Calculated properties

Rb4BiF (space group Cmcm) by r²SCAN+rVV10 => formation energy from the elements -1.28 eV/atom
EuIn2 (space group P63/mmc) by r²SCAN => formation energy from the elements -0.65 eV/atom